Q: What does DD-PBE0 give for an O vacancy holding one H in amorphous In-Ga-Zn oxide (In:Ga:Zn = 5:1:6) (Fermi level at the conduction band minimum, against ½O2 and ½H2) (remark: a learned potential made the glass; not checked against measurements)?
A: The standard deviation of the defect formation energy across sites (q = +1) is 0.29 eV.

Q: What does DD-PBE0 give for an O vacancy holding one H in amorphous Ga-Zn oxide (Ga:Zn = 1:5) (Fermi level at the conduction band minimum, against ½O2 and ½H2) (remark: a learned potential made the glass; not checked against measurements)?
A: The standard deviation of the defect formation energy across sites (q = +1) is 0.43 eV.

Task: estimate the HISS result for the O-site F dopant in amorphous InGaZnO (In/Ga/Zn = 3/2/1) (Fermi level at the conduction-band minimum, relative to ½F$_{2}$ and ½O$_{2}$) (remark: a learned potential made the glass; not checked against measurements; some of its traps are shallow in r2SCAN, and may ionise in a larger cell).
Answer: standard deviation of the defect formation energy across sites (q = -1) 0.60 eV

Q: What does HSE06 (relaxed in HSE06) give for a doubly H-occupied O vacancy in amorphous InGaZnO$_{4}$ (Fermi level at the conduction-band minimum, relative to ½O$_{2}$ and ½H$_{2}$) (remark: a learned potential made the glass; not checked against measurements)?
A: The standard deviation of the defect formation energy across sites (q = +2) is 0.40 eV.

Task: estimate the DD-PBE0 result for a-In-Zn-O (In:Zn = 5:1) containing an O_i defect (Fermi energy at E$_{C}$, chemical potential set by ½O$_{2}$) (remark: a learned potential made the glass; not checked against measurements, and a related check on crystals missed).
Answer: standard deviation of the defect formation energy across sites (q = 0) 0.21 eV and standard deviation of the defect formation energy across sites (q = -2) 0.29 eV

Q: What does r2SCAN give for substitutional F on the O site in amorphous In-Zn-O (In:Zn = 2:1) (Fermi level at the conduction-band minimum, relative to ½F$_{2}$ and ½O$_{2}$) (remark: a learned potential made the glass; not checked against measurements; only 8 of 16 sites gave a value; the sites that gave a value needn't be typical; some sites trap no further electrons; some of its traps are shallow in r2SCAN, and may ionise in a larger cell)?
A: The standard deviation of the defect formation energy across sites (q = -1) is 0.59 eV.

Q: What does HSE06 give for a-In-Ga-Zn-O (In:Ga:Zn = 2:1:3) containing an H_i defect (Fermi energy at E$_{C}$, chemical potential set by ½H$_{2}$) (remark: a learned potential made the glass; not checked against measurements)?
A: The standard deviation of the defect formation energy across sites (q = +1) is 0.22 eV and the σ(E$_{form}$) over sites (q = -1, hydride only at q = -1) is 0.31 eV.

Task: estimate the HSE06 result for Cl on O's site in amorphous In-Zn oxide (In:Zn = 1:1) (Fermi level at the conduction band minimum, against ½Cl2 and ½O2) (remark: a learned potential made the glass; not checked against measurements; some sites trap no further electrons).
Answer: standard deviation of the defect formation energy across sites (q = +1) 0.36 eV

Task: estimate the HISS result for a-In-Zn-O (In:Zn = 1:3) containing an F_i defect (Fermi energy at E$_{C}$, chemical potential set by ½F$_{2}$) (remark: a learned potential made the glass; not checked against measurements).
Answer: standard deviation of the defect formation energy across sites (q = -1) 0.23 eV

Task: estimate the DD-PBE0 result for a-In-Ga-Zn-O (In:Ga:Zn = 1:1:4) containing an O_i defect (Fermi energy at E$_{C}$, chemical potential set by ½O$_{2}$) (remark: a learned potential made the glass; not checked against measurements, and a related check on crystals missed).
Answer: standard deviation of the defect formation energy across sites (q = 0) 0.22 eV and standard deviation of the defect formation energy across sites (q = -2) 0.40 eV

Q: What does HSE06 give for the O-site N dopant in amorphous InGaZnO (In/Ga/Zn = 4/2/3) (Fermi level at the conduction-band minimum, relative to ½N$_{2}$ and ½O$_{2}$) (remark: a learned potential made the glass; not checked against measurements, and a related check on crystals missed)?
A: The standard deviation of the defect formation energy across sites (q = +1) is 0.31 eV and the standard deviation of the defect formation energy across sites (q = -1) is 0.33 eV.

Q: What does HISS give for one F atom replacing one O atom in a-Ga$_{2}$O$_{3}$ (Fermi level at the conduction-band minimum, relative to ½F$_{2}$ and ½O$_{2}$) (remark: a learned potential made the glass; not checked against measurements)?
A: The standard deviation of the defect formation energy across sites (q = +1) is 0.41 eV and the standard deviation of the defect formation energy across sites (q = -1) is 0.37 eV.

Task: estimate the HSE06 result for the O-site F dopant in amorphous InGaZnO (In/Ga/Zn = 1/2/1) (Fermi level at the conduction-band minimum, relative to ½F$_{2}$ and ½O$_{2}$) (remark: a learned potential made the glass; not checked against measurements; some of its traps are shallow in r2SCAN, and may ionise in a larger cell).
Answer: standard deviation of the defect formation energy across sites (q = -1) 0.35 eV

Q: What does HSE06 (relaxed in HSE06) give for a-In-Ga-Zn-O (In:Ga:Zn = 2:1:1) containing an Cl_i defect (Fermi energy at E$_{C}$, chemical potential set by ½Cl$_{2}$) (remark: a learned potential made the glass; not checked against measurements)?
A: The standard deviation of the defect formation energy across sites (q = -1) is 0.64 eV.

Task: estimate the HISS result for Cl on O's site in amorphous In-Ga oxide (In:Ga = 1:1) (Fermi level at the conduction band minimum, against ½Cl2 and ½O2) (remark: a learned potential made the glass; not checked against measurements).
Answer: standard deviation of the defect formation energy across sites (q = +1) 0.31 eV

Task: estimate the HSE06 result for a-In-Ga-Zn-O (In:Ga:Zn = 1:3:2) containing an O_i defect (Fermi energy at E$_{C}$, chemical potential set by ½O$_{2}$) (remark: a learned potential made the glass; not checked against measurements, and a related check on crystals missed).
Answer: standard deviation of the defect formation energy across sites (q = 0) 0.20 eV and standard deviation of the defect formation energy across sites (q = -2) 0.35 eV

Q: What does r2SCAN give for the O-site Cl dopant in amorphous InGaZnO (In/Ga/Zn = 4/1/1) (Fermi level at the conduction-band minimum, relative to ½Cl$_{2}$ and ½O$_{2}$) (remark: a learned potential made the glass; not checked against measurements; some sites trap no further electrons)?
A: The standard deviation of the defect formation energy across sites (q = +1) is 0.44 eV.

Task: estimate the DD-PBE0 result for O vacancy in amorphous In–Ga–Zn–O with a cation ratio In:Ga:Zn of 3:1:1 (Fermi energy at E$_{C}$, chemical potential set by ½O$_{2}$) (remark: a learned potential made the glass; not checked against measurements).
Answer: standard deviation of the defect formation energy across sites (q = +2) 0.68 eV

Q: What does HSE06 give for hydrogen-occupied oxygen vacancy (one H) in a-In-Sn-Zn-O, metal atomic ratio In:Sn:Zn = 3:1:2 (Fermi level at the conduction-band minimum, relative to ½O$_{2}$ and ½H$_{2}$) (remark: a learned potential made the glass; not checked against measurements)?
A: The standard deviation of the defect formation energy across sites (q = +1) is 0.32 eV.

Q: What does HSE06 (relaxed in HSE06) give for the O-site N dopant in amorphous InGaZnO (In/Ga/Zn = 2/1/2) (Fermi level at the conduction-band minimum, relative to ½N$_{2}$ and ½O$_{2}$) (remark: a learned potential made the glass; not checked against measurements, and a related check on crystals missed)?
A: The standard deviation of the defect formation energy across sites (q = +1) is 0.44 eV, the standard deviation of the defect formation energy across sites (q = 0) is 0.14 eV and the standard deviation of the defect formation energy across sites (q = -1) is 0.28 eV.

Q: What does r2SCAN give for N on O's site in amorphous In-Ga-Zn oxide (In:Ga:Zn = 2:3:1) (Fermi level at the conduction band minimum, against ½N2 and ½O2) (remark: a learned potential made the glass; not checked against measurements, and a related check on crystals missed)?
A: The standard deviation of the defect formation energy across sites (q = +1) is 0.45 eV and the standard deviation of the defect formation energy across sites (q = -1) is 0.17 eV.

Q: What does HISS give for a-In-Zn-O (In:Zn = 1:5) containing an O_i defect (Fermi energy at E$_{C}$, chemical potential set by ½O$_{2}$) (remark: a learned potential made the glass; not checked against measurements, and a related check on crystals missed)?
A: The standard deviation of the defect formation energy across sites (q = 0) is 0.23 eV and the standard deviation of the defect formation energy across sites (q = -2) is 0.53 eV.

Task: estimate the DD-PBE0 result for a-Ga-Zn-O (Ga:Zn = 1:2) containing an H_i defect (Fermi energy at E$_{C}$, chemical potential set by ½H$_{2}$) (remark: a learned potential made the glass; not checked against measurements; some of its traps are shallow in r2SCAN, and may ionise in a larger cell).
Answer: standard deviation of the defect formation energy across sites (q = -1) 0.25 eV

Task: estimate the HSE06 result for a-In-Ga-Zn-O (In:Ga:Zn = 10:1:1) containing an H_i defect (Fermi energy at E$_{C}$, chemical potential set by ½H$_{2}$) (remark: a learned potential made the glass; not checked against measurements; some of its traps are shallow in r2SCAN, and may ionise in a larger cell).
Answer: standard deviation of the defect formation energy across sites (q = -1) 0.53 eV

Task: estimate the r2SCAN result for substitutional Cl on the O site in amorphous In-Zn-O (In:Zn = 1:2) (Fermi level at the conduction-band minimum, relative to ½Cl$_{2}$ and ½O$_{2}$) (remark: a learned potential made the glass; not checked against measurements; some of its traps are shallow in r2SCAN, and may ionise in a larger cell).
Answer: standard deviation of the defect formation energy across sites (q = -1) 0.87 eV

Q: What does r2SCAN give for Cl on O's site in amorphous In-Ga-Zn oxide (In:Ga:Zn = 1:1:2) (Fermi level at the conduction band minimum, against ½Cl2 and ½O2) (remark: a learned potential made the glass; not checked against measurements)?
A: The standard deviation of the defect formation energy across sites (q = +1) is 0.42 eV.

Q: What does r2SCAN give for one H sitting in an O vacancy of amorphous In-Ga oxide having In:Ga = 2:1 (Fermi level at the conduction-band minimum, relative to ½O$_{2}$ and ½H$_{2}$) (remark: a learned potential made the glass; not checked against measurements; some of its traps are shallow in r2SCAN, and may ionise in a larger cell)?
A: The standard deviation of the defect formation energy across sites (q = -1) is 0.47 eV.

Task: estimate the DD-PBE0 result for interstitial H in amorphous In-Ga oxide (In:Ga = 1:5) (Fermi level at the conduction band minimum, against ½H2) (remark: a learned potential made the glass; not checked against measurements; some of its traps are shallow in r2SCAN, and may ionise in a larger cell).
Answer: standard deviation of the defect formation energy across sites (q = -1) 0.35 eV

Q: What does r2SCAN give for interstitial Cl in amorphous In-Ga-Zn oxide (In:Ga:Zn = 1:4:1) (Fermi level at the conduction band minimum, against ½Cl2) (remark: a learned potential made the glass; not checked against measurements)?
A: The standard deviation of the defect formation energy across sites (q = -1) is 0.46 eV.

Task: estimate the DD-PBE0 result for an O vacancy in amorphous In-Ga oxide (In:Ga = 1:2) (Fermi level at the conduction band minimum, against ½O2) (remark: a learned potential made the glass; not checked against measurements).
Answer: standard deviation of the defect formation energy across sites (q = +2) 0.83 eV

Q: What does DD-PBE0 give for the O-site F dopant in amorphous InGaZnO (In/Ga/Zn = 5/1/3) (Fermi level at the conduction-band minimum, relative to ½F$_{2}$ and ½O$_{2}$) (remark: a learned potential made the glass; not checked against measurements; some sites trap no further electrons; some of its traps are shallow in r2SCAN, and may ionise in a larger cell)?
A: The standard deviation of the defect formation energy across sites (q = -1) is 0.68 eV.

Task: estimate the HISS result for interstitial H in amorphous Ga-Zn oxide (Ga:Zn = 1:1) (Fermi level at the conduction band minimum, against ½H2) (remark: a learned potential made the glass; not checked against measurements).
Answer: standard deviation of the defect formation energy across sites (q = +1) 0.25 eV and σ(E$_{form}$) over sites (q = -1, hydride only at q = -1) 0.37 eV